DFT results

According to PET-OMat-S (machine-learned potential), Hf2TaSi2 [P4/mbm, tetragonal] has a lowest optical phonon at the zone centre (negative if imaginary) of 89.57 cm⁻¹.

At the r²SCAN level, Mn2SnGe [I4mm, tetragonal] (under biaxial strain of +3% in the (001) plane, other dimensions fixed) shows a density of states within about 0.2 eV of the Fermi level of 0.788 states/eV per atom, a mean Fermi velocity of 1.308 10⁵ m/s, an energy relative to the unstrained cell of 26.93 meV/atom and a mean in-plane stress, positive in tension of 8.827 GPa.